## NH2* on Mo(110) with C5H5 preadsorbed at 1.7 nm⁻², slab cell with a surface area of 1.75 nm²
rev-vdW-DF2 results
minimum adsorbate–surface N–Mo distance: 2.17 Å
nitrogen–hydrogen bond length in the adsorbate: 1.02 Å